{"compound": "Cd3ZnS4", "space_group": "P-43m, #215", "method": "DD-r²SCANH with spin-orbit coupling", "calculated bandgap energy [eV]": 2.81}
{"compound": "Ba2BiTaO6", "space_group": "C2/m", "system": "(11-2) surface", "method": "r²SCAN", "IP [eV]": 5.62}
{"compound": "NaBaAgSiO4", "space_group": "P-421m", "method": "r²SCAN", "calculated bandgap energy [eV]": 2.43}
{"compound": "BiSc3O6", "space_group": "Ia-3, #206", "method": "r²SCAN", "crystal density [g/cm³]": 5.57, "decomposition energy (negative if stable) [meV atom⁻¹]": 91, "atomization energy per atom [eV per atom]": 6.25}